hydroxyl-covered (0001) face of alpha-Al2O3 bearing 15.3 bridged OH groups per square nanometre, Cl atom (bonded to Al; accepting 2 H bonds from O; one of 2 alike) of intact adsorbed AlMeCl2, coverage 0.73 per nm²; r2SCAN+rVV10; bond length Cl-Al: 2.17 Å; shortest hydrogen-bond length from H to its acceptor (accepted from O): 2.39 Å; height above the adsorbate-free surface's top heavy atom: 2.8 Å